Simulation summary

Crystal, Space group, System, Functional, Remark, Result
amorphous InGaZnO4 with 6.9 OH per nm², -, "N atom (bonded to 2 H and N, and to Ga of the surface; donating 2 H bonds to O) of intact adsorbed N2H4, coverage 0.86 per nm²", HSE06 ΔSCF on r²SCAN+rVV10 geometries, "not checked against measurements; one small patch, and a learned potential made the glass; the surface is metastable, as it has a lower form", N 1s core-level shift (CLS) from the line of N with bonds to 2 H and to N in gas-phase N2H4 -0.77 eV
(101)-oriented α-cristobalite SiO2 with a single-silanol surface concentration of 4.9 × 10¹⁴ cm⁻², -, "N atom (in C9H23HfN3; bonded to 2 C and Hf; accepting an H bond from O; one of 2 alike) of the adsorbed product of the step O-Hf(NEtMe)3* + H → O-Hf(NEtMe)2(NMeCHMe)* + H2 (earlier: Hf(NEtMe)4 binds at O-H and loses NEtMe as HNEtMe), coverage 0.61 per nm²", PBEsol ΔSCF on r²SCAN+rVV10 geometries, not checked against measurements; the product may have lower forms, E_B(N 1s) − E_B(N 1s of N bonded to 2 C and one Hf in gaseous TEMAH) 0.30 eV
wurtzite GaN, P63mc, "Al on Ga's site next to interstitial H, charge +1, atom: N with 1 H at 1.01 Å, 1 Al at 1.90 Å and 2 Ga at 1.96 to 1.97 Å, 1.0 Å from the defect", HSE06 ΔSCF on r²SCAN geometries, such values missed their lab check, N 1s core-level binding energy shift from the defect-free crystal 1.29 eV
β-Si3N4, -, "P–P defect pair (P_{Si}–P_{Si}), charge 0, atom: N with 1 P at 1.54 Å and 1 Si at 1.67 Å, 1.5 Å from the defect", r²SCAN ΔSCF, such values missed their lab check, N 1s binding energy shift with respect to the corresponding site in the pristine bulk -1.19 eV; N 1s BE shift referenced to the mean over N sites in the pristine host -1.50 eV; initial-state contribution to the N 1s core-level shift relative to the same site in the perfect crystal -1.14 eV; final-state relaxation contribution to the N 1s BE shift from the perfect-lattice value at the same site -0.05 eV
bare Mo(110), -, "N atom (in C2H6N; bonded to 2 C, and to 2 Mo of the surface; one of 2 alike) of reacted Sn(NMe2)4 (split into C4H12N2Sn (on Mo) and 2 × C2H6N (on Mo)), coverage 0.89 per nm²", r²SCAN ΔSCF on r²SCAN+rVV10 geometries, not checked against measurements; other products may be lower, "work-function-corrected N 1s binding energy shift (adsorbate-free surface Φ added) from N bonded to 2 C and Sn in tetrakis(dimethylamido)tin(IV) vapour -0.35 eV; nitrogen 1s binding-energy shift due to initial-state effects, relative to N bonded to 2 C and Sn in an isolated TDMASn molecule, aligned to vacuum by adding the adsorbate-free slab's work function 1.99 eV; final-state (screening) part of the N 1s shift (relative to N bonded to 2 C and Sn in gaseous Sn(NMe2)4, after adding the adsorbate-free surface's work function) -2.34 eV"
clean (100) surface of silicon with p(2×2) ordering of buckled dimers, -, "N atom (bonded to 2 C and Al) of intact adsorbed Al(NMe2)3, coverage 0.85 per nm²", HSE06 ΔSCF on r²SCAN+rVV10 geometries, not checked against measurements, N 1s ΔBE vs. N bonded to 2 C and Al in the gas-phase TDMAA monomer -0.10 eV
bare Ru(0001) surface, -, "N atom (bonded to N, and to 3 Ru of the surface) of intact adsorbed N2O, coverage 0.99 per nm²", RPBE ΔSCF on r²SCAN+rVV10 geometries, "not checked against measurements; at best metastable, as a reacted form is lower", "N 1s core-level shift (CLS) in binding energy from N bonded to N in the free N2O molecule, after addition of the adsorbate-free work function -5.19 eV"
bare (10-10) face of AlN, -, "N atom (in C2H6N; bonded to 2 C, and to Al of the surface) of reacted SiMe2(NMe2)2 (split into C4H12NSi (on Al and N) and C2H6N (on Al)), coverage 1.08 per nm²", PBEsol ΔSCF on r²SCAN+rVV10 geometries, not checked against measurements; other products may be lower, N 1s XPS chemical shift vs. N bonded to 2 C and one Si in gas-phase BDMADMS -1.21 eV